At the VASP (PBE, half hole) level, the HO–Si–Si–OH dimer with one O atom inserted into the dimer bond shows an O(1s) core-electron binding energy shift of 0.79 eV.